D022 vanadium trialuminide by DFT (LDA) => a 3.702 Å, cell parameter along the c axis 8.178 Å; vs observed: a = 3.78, c = 8.322 Å (tetragonal)